Calculated properties

rev-vdW-DF2 run on N(CH3)2(a) + CH3OH(a) → HN(CH3)2(a) + CH3O(a) on a Mo(111) surface (remark: this method missed its lab check) finished: activation barrier from the separately adsorbed reactants = 0.28 eV